{"compound": "orthorhombic Al3Ti5", "space_group": "Cmmm, #65", "method": "TM", "D(E) averaged from about 0.2 eV below to about 0.2 eV above EF [states/eV per atom]": 0.858}
{"compound": "trigonal Cd3MgSe3Te", "space_group": "P3m1, #156", "method": "DFT (PBEsol)", "lowest Γ-point phonon frequency excluding acoustic modes (imaginary reported as negative) [cm⁻¹]": 24.30}
{"compound": "monoclinic WLuBa2O6", "space_group": "C2/m, #12", "system": "lattice parameters set to Ca2LuWO6 values", "method": "OFR2", "D(E) averaged from about 0.2 eV below to about 0.2 eV above EF [states/eV per atom]": 0.237}
{"compound": "orthorhombic Co3Ni3RuTi", "space_group": "Amm2, #38", "method": "OFR2", "remark": "doubtful: it includes the strain energy of another functional's geometry", "formation energy [eV per atom]": 0.01}
{"compound": "tetragonal MoK2OCl5", "space_group": "I4mm, #107", "system": "-1% [100] uniaxial strain", "method": "DFT (PBEsol)", "hole conductivity effective mass (directional harmonic mean) [m_e]": 1.933, "largest local spin magnetic moment μ_spin [μ_B]": 0.809, "E_strained − E_unstrained [meV/atom]": 0.200, "uniaxial normal stress (compression negative) [GPa]": -0.202}
{"compound": "monoclinic BiSbS3", "space_group": "C2/m, #12", "method": "DFT (PBEsol)", "mass density [g cm⁻³]": 5.929, "avg. NN distance rNN [Å]": 2.511, "lattice parameter along the a axis [Å]": 15.94, "b [Å]": 3.732, "cell parameter along the c axis [Å]": 8.255, "angle between the a and c axes of the conventional cell [deg]": 103.1}
{"compound": "SrMoTeO6", "space_group": "P312", "method": "MS-PBEl", "electron effective mass m* [m_e]": 2.17}
{"compound": "rhombohedral Al4Fe2Mn", "space_group": "R-3m, #166", "system": "pressure: 10 GPa", "method": "PET-OMat-S (machine-learned potential)", "V/N [Å³ per atom]": 12.7}
{"compound": "tetragonal CSe2", "space_group": "P4_2/mnm, #136", "system": "pressure: 3 GPa", "method": "rVV10", "calculated bandgap energy [eV]": 1.17}
{"compound": "hexagonal PbCuSc", "space_group": "P-62m, #189", "system": "+1.6% equibiaxial strain in (10-10), other strain components zero", "method": "DFT (r2SCAN)", "D(E) averaged from about 0.2 eV below to about 0.2 eV above EF [states/eV per atom]": 0.188, "E_strained − E_unstrained [meV/atom]": 5.737, "mean biaxial stress (tension positive) [GPa]": 2.997}
{"compound": "monoclinic Bi4Ca4O8IBr3", "space_group": "Cm, #8", "system": "ε_biax = -1.5% in the (010) plane", "method": "hybrid DFT (HSE06)", "calculated bandgap energy [eV]": 4.07}
{"compound": "Ta4V5", "space_group": "I4/mmm", "method": "DFT (r2SCAN)", "formation energy [eV per atom]": 0.04}